a-HfO<sub>2</sub> on a-Al<sub>2</sub>O<sub>3</sub>, Al atom (bonded to 3 O at 1.78 to 1.89 Å and 1 Hf at 3.10 Å; 1.4 Å from the defect's centre; at the interface) at an O vacancy (charge 0; 0.1 Å into the amorphous Al2O3 from the interface) in a stack by PBEsol ΔSCF on HSE06 geometries (remark: atoms' shifts narrowly missed their lab check; one small model of the interface; a lower structure may be missing; the frozen core made Al's shifts 12% off in test molecules) → Al 2p chemical shift from the average binding energy in the bulk-like region of the amorphous Al<sub>2</sub>O<sub>3</sub> in the absence of the defect -1.25 eV, initial-state part of ΔE<sub>B</sub>(Al 2p) w.r.t. the mean E<sub>B</sub> of interior sites in amorphous Al<sub>2</sub>O<sub>3</sub> with the defect absent -0.42 eV, final-state relaxation component of the aluminum 2p photoemission shift from the average line inside the amorphous Al<sub>2</sub>O<sub>3</sub> before the defect is introduced -0.83 eV
a free-standing (110) film of 4 cation layers cut from α-PbO2-type (Pbcn) TiO2, indexed on a 4.5 × 5.5 × 4.9 Å cell, with 3 H2O taken up on each face per 35 Å² cell by r²SCAN on r²SCAN+rVV10 geometries (remark: not checked against measurements; these methods wrongly put other TiO2 phases below rutile) → E<sub>rel</sub> (refs. bulk P42/mnm rutile and free H<sub>2</sub>O, 0 K) -120.8 meV per cation, bulk energy of the corresponding polymorph with respect to rutile (P42/mnm) -19.5 meV per cation
amorphous Ga-Zn-O with Ga:Zn = 5:1, H atom (of a hydroxyl; nearest O at 0.982 and 1.88 Å; its O has Ga at 1.90 Å (which has 4 O), Ga at 2.04 Å (5 O)) at interstitial H (charge +1; as a hydroxyl; nearest metals Ga at 2.3 Å, Ga at 2.4 Å, Ga at 2.6 Å, Zn at 2.6 Å and Ga at 3.1 Å) by LAK on r²SCAN geometries (remark: such values missed their lab check, which had only other elements; a learned potential made the glass) → quadrupolar coupling C_Q(²H) 0.239 MHz, asymmetry parameter η of the electric field gradient tensor 0.10
α-cristobalite SiO2(101) with 4.9 single silanols per nm², F atom (in F4HO2W; bonded to W; accepting 2 H bonds from O; one of 4 alike) of the adsorbed product of the step O-WF5* + H2O2 → O-WF4(OOH)* + HF (earlier: WF6 binds at O-H and loses F as HF), coverage 0.61 per nm² by r²SCAN ΔSCF on r²SCAN+rVV10 geometries (remark: its lab check passed, but had no case like this; the product may have lower forms) → F 1s binding energy (referenced to the vacuum level of the adsorbate-free surface, calibrated to one measured line) 691.37 eV
β-Si<sub>3</sub>N<sub>4</sub>(0001) with NH<sub>2</sub> and NH coverages of 6.0 and 6.0 nm⁻², etch step (*N)2(*NH)SiF + HF(g) → (*N)2SiF2···*NH2 (HF adding across the Si-N back bond (to *NH); biaxially strained by -2%), simulation box with 1.44 nm² in-plane area by transition-state theory on HSE06-D3(BJ)//r²SCAN+rVV10 with a ωB97M-V cluster correction (remark: r2SCAN+rVV10 missed its lab check on barriers; a lower path may exist) → log10(k/s⁻¹) for barrier crossing from the adsorbed state at 25 °C -14.8, log10(k/s⁻¹) for barrier crossing from the adsorbed state at 250 °C -3.0, log10(k/s⁻¹) for barrier crossing from the adsorbed state at 600 °C 3.2
reaction of HF with SiH<sub>2</sub>(GeH<sub>3</sub>)–OH (model compound for SiGe) that cleaves the Si–O linkage in aqueous solution, explicit solvation by 3 further H2O, 1 mol dm⁻³ etchant, by an associative mechanism by ωB97M-V/C-PCM//B3LYP-D4 (remark: this method missed its lab check; the change with temperature is unreliable) → log10(k<sub>Eyring</sub>/s⁻¹) per bond at 80 °C with 1 mol/L etchant 1.4
elemental silicon (Si), defect pair of Se on a lattice site and Sb on a lattice site, charge 0, spin 1/2, about C3v symmetry, nucleus: Si with 3 Si at 2.33 to 2.34 Å and 1 Se at 2.42 Å, with the most spin, mean of 3 alike by r²SCAN on HSE06 geometries (remark: probably depends on the cell's size) → site spin magnetisation (Voronoi-cell integration) 0.105 electrons
amorphous 10:1:1 indium-gallium-zinc oxide, In atom (bonded to 6 O; 3.56 Å from the defect) at an O vacancy holding two H (charge +2; as one H on metal and a hydroxyl; the missing O was bonded to 2 In and 1 Ga; nearest metals Ga at 1.8 Å, In at 2.0 Å, In at 2.3 Å, In at 3.2 Å and In at 3.5 Å) by r²SCAN (remark: not checked against measurements; a learned potential made the glass; without the cell's charged background, about 0.2 eV higher per unit of positive charge; with the core hole its sign may differ) → In 1s BE shift (initial state only) vs. mean In BE of the defect-free film -0.42 eV, In 1s binding energy shift without final-state effects, relative to the same atom in the absence of the defect 0.04 eV
ligand-exchange reaction SiH(CH<sub>3</sub>)<sub>2</sub>(N(CH<sub>3</sub>)<sub>2</sub>) + Al(CH<sub>3</sub>)<sub>3</sub> → Si(CH<sub>3</sub>)<sub>3</sub>(N(CH<sub>3</sub>)<sub>2</sub>) + AlH(CH<sub>3</sub>)<sub>2</sub> in the gas phase by ωB97X-D3(BJ) → new Si–C bond length in the first product 1.88 Å, Mayer bond order of the new Si-C bond in the first product 1.14, Hirshfeld charge of Si in the first product 0.41 e, length of the newly formed Al–H bond in the second product 1.59 Å, Mayer bond order (MBO) of the newly formed Al–H bond in the second product 0.94, Hirshfeld (stockholder) charge on the second product's Al atom 0.55 e
zinc(II) oxide (ZnO), Zn-site Os, charge +1, spin 3/2, about Cs symmetry, nucleus: O with 3 Zn at 1.95 to 1.97 Å and 1 Os at 2.25 Å, 2.25 Å from the atom with the most spin by HSE06 (remark: the ground state is unsure) → site-projected net spin of p character (PAW sphere) 0.113 electrons
pristine Al(111), ordered monolayer of the alcohol C10H5F17O (R-OH → RO* + ½ H2, R = 1H,1H,2H,2H-perfluorodecyl), 1-molecule cell, 2.42 molecules/nm² by r²SCAN+rVV10 on rev-vdW-DF2 geometries (remark: not checked against measurements; a thicker slab binds a little more weakly) → reaction energy per molecule relative to the uncoated surface and gas-phase molecules (negative = favorable) -1.94 eV
hfac ligand loss on Rh(100) (RhO(hfac)* → RhO* + hfac*), hfac: hexafluoroacetylacetonate by optB88-vdW//rev-vdW-DF2 (remark: this method puts whole depositions too far uphill) → ΔE of reaction with adsorbates at infinite separation 0.22 eV
breaking of the silicon–germanium bond of SiH<sub>2</sub>(GeH<sub>3</sub>)-GeH<sub>3</sub>, a cluster mimicking SiGe, by the F⁻ anion with the NH<sub>4</sub>⁺ cation in water, 3 additional explicit water molecules, 1 M preassociated etchant, associative pathway by ωB97M-V/SMD//B3LYP-D4 (remark: this method missed its lab check) → ΔG(separated reactants → reactant complex) at 25 °C 27.0 kJ/mol, G(TS1) − G(separated reactants) for Si–F formation at 25 °C 68.5 kJ/mol, relative Gibbs energy of intermediate 1 (adduct, 25 °C, separated reactants = 0) 49.3 kJ/mol, G(INT2) − G(separated reactants) at 25 °C (bond broken, new group on the center) 69.2 kJ/mol, G(Int3) − G(separated reactants) at 25 °C (Int3: bond cleaved, new group on the centre) 69.9 kJ/mol, ΔG(TS4) vs. separated reactants (H transfer, 25 °C) 86.1 kJ/mol
gas-phase protolysis Ru(MeCp)2 + N2H4 → Ru(NH2NH)(MeCp) + MeCpH, MeCpH: 1-methylcyclopentadiene by transition-state theory with Eckart tunneling on PBE0-D3(BJ)//ωB97X-D3(BJ) (remark: the same calculation in ωB97M-V missed its lab check on rates; part of the path wasn't followed, so the barrier may be higher) → log₁₀ of the rate coefficient in cm³ molecule⁻¹ s⁻¹ at 100 °C in the high-pressure limit -40.6, log₁₀ of the rate coefficient in cm³ molecule⁻¹ s⁻¹ at 200 °C in the high-pressure limit -35.0, log₁₀ of the rate coefficient in cm³ molecule⁻¹ s⁻¹ at 300 °C in the high-pressure limit -31.4, log₁₀ of the rate coefficient in cm³ molecule⁻¹ s⁻¹ at 400 °C in the high-pressure limit -28.9
gallium(III) nitride (GaN), W at an interstitial site, charge +2, spin 1, about Cs symmetry, nucleus: Ga with 4 N at 1.89 to 2.05 Å and 1 Ga at 2.62 Å, 3.25 Å from the atom with the most spin, mean of 2 alike by HSE06 → ⁶⁹Ga quadrupole coupling constant -28.8 MHz, η<sub>Q</sub> 0.84, site spin magnetisation (Voronoi-cell integration) 0.006 electrons, site-projected net spin of s character (PAW sphere) 0.003 electrons, site-projected net spin of p character (PAW sphere) 0.004 electrons, d-orbital spin population in the atom's PAW sphere -0.001 electrons
ferroelectric orthorhombic hafnium dioxide, defect pair of Hf-site Ti and Hf-site Si, charge +1, spin 1/2, about C1 symmetry, nucleus: O with 1 Si at 1.83 Å and 2 Hf at 2.47 to 2.58 Å, with the most spin by PBEsol on HSE06 geometries (remark: a lower, rearranged state exists; the electron may be partly the host's own) → Fermi contact hyperfine coupling a<sub>iso</sub> of ¹⁷O -29.2 MHz, ¹⁷O anisotropic HFCC A<sub>aniso</sub> (A∥ = A<sub>iso</sub> + 2A_aniso) -89.6 MHz, ¹⁷O quadrupolar coupling constant C<sub>Q</sub> -8.03 MHz, site spin magnetisation (Voronoi-cell integration) 0.589 electrons
Ga-doped polar orthorhombic Hf<sub>0.75</sub>Zr<sub>0.25</sub>O<sub>2</sub> (Pca2₁) with Ga on 6.25% of cation sites and charge-compensating vacancies on 1.56% of O sites, all stresses relaxed to zero, one SQS model Hf<sub>23</sub>Zr<sub>7</sub>Ga<sub>2</sub>O<sub>63</sub>, homogeneous (not domain-wall) switching with polar and spacer layers swapped by r²SCAN (remark: the same calculation in r2SCAN+rVV10 missed its lab check; another path to the same state is lower; real films switch at far lower fields) → forward intrinsic coercive field (maximum-slope estimate from the switching path) 11.5 MV/cm, ideal coercive field from the steepest point of the switching energy profile, backward 8.9 MV/cm
β-Ga2O3 (C2/m), Be on Ga's site next to a vacancy of O, charge +1, on the O site with 3 Ga at 1.84 to 1.94 Å and the Ga site with 4 O at 1.84 to 1.87 Å, atom: O with 1 Be at 1.58 Å and 3 Ga at 2.05 to 2.06 Å, 1.6 Å from the defect by r²SCAN → O Bader charge q (ground state) -1.45 e, change in O Bader charge relative to the perfect crystal -0.14 e
reaction MoCp2Cl2* + Zn* → MoCp2Cl* + ZnCl* on Mo(110) precovered with 14.3 Zn per nm², slab area 1.75 × 10⁻¹⁴ cm² per cell by harmonic transition-state theory on optB88-vdW//rev-vdW-DF2 (remark: the same calculation in rev-vdW-DF2 missed its lab check on clean surfaces' barriers; the path may rise further; only an estimate, as no saddle converged; may be too fast, as any rise to the separated fragments isn't counted) → log₁₀(k<sub>1</sub>/s⁻¹), forward step, per site with θ = 1 for each adsorbed reactant, T = 200 °C 10.2, log₁₀(k<sub>1</sub>/s⁻¹), forward step, per site with θ = 1 for each adsorbed reactant, T = 300 °C 10.6, log₁₀(k<sub>1</sub>/s⁻¹), forward step, per site with θ = 1 for each adsorbed reactant, T = 400 °C 10.8
amorphous Ta<sub>2</sub>O<sub>5</sub> with 4.7 OH groups/nm², surface O atom (bonded to 2 Ta, and to Zr of the adsorbate; 1.6 Å below the adsorbate-free surface's top heavy atom) beside the adsorbed product of the step O-H* + Zr(NEtMe)4 → O-Zr(NEtMe)3* + HNEtMe, surface coverage 0.79 nm⁻² by r²SCAN on r²SCAN+rVV10 geometries (remark: one small patch, and a learned potential made the glass; the surface is metastable, as it has a lower form; the product may have lower forms) → ground-state QTAIM charge of O -1.27 e, Q<sub>Bader</sub> of O (final state, incl. core-hole charge) -0.79 e
amorphous 3:1:1 indium-gallium-zinc oxide, O atom (of those within 4 Å) whose 1s level changes most at an O vacancy holding one H (charge +1) by r²SCAN ΔSCF (remark: not checked against measurements; a learned potential made the glass; some sites include a lasting rearrangement of the glass) → site-to-site variation (1σ) in the O 1s core-level shift across 24 sites 0.45 eV
interstitial Sc in fluorinated silica glass (SiOF) containing 7% F, charge q = +1, E<sub>F</sub> − E<sub>VBM</sub> = E<sub>g</sub>/2, mean of the per-cell minimum-energy sites by HSE06 on r²SCAN geometries (remark: not checked against measurements; the glass is a bond-switching model) → dissolution energy with respect to a free Sc atom -4.63 eV
reaction Al(Me-amd)Cl2* → AlCl2* + Me-amd* on Al-terminated NiAl(100), Me-amd: N,N'-dimethylacetamidinate by harmonic transition-state theory on rev-vdW-DF2 (remark: this method missed its lab check on barriers) → log10(k<sub>f</sub>/s⁻¹) at 200 °C 6.0, log10(k<sub>f</sub>/s⁻¹) at 300 °C 7.4, log10(k<sub>f</sub>/s⁻¹) at 400 °C 8.4, log10 of the reactive uptake coefficient per gas-surface collision at T = 300 °C 0.0
gaseous Ga(O)H, name: hydridooxogallium by G0W0@ωB97X-D3(BJ)//ωB97X-D3(BJ) (remark: not checked against measurements) → E<sub>B</sub> of occupied level 2 (numbered from the HOMO, degenerate levels grouped) 11.6 eV, E<sub>B</sub> of occupied level 3 (numbered from the HOMO, degenerate levels grouped) 15.6 eV, E<sub>B</sub> of occupied level 4 (numbered from the HOMO, degenerate levels grouped) 25.5 eV, E<sub>B</sub> of occupied level 5 (numbered from the HOMO, degenerate levels grouped) 27.7 eV, E<sub>B</sub> of occupied level 6 (numbered from the HOMO, degenerate levels grouped) 28.7 eV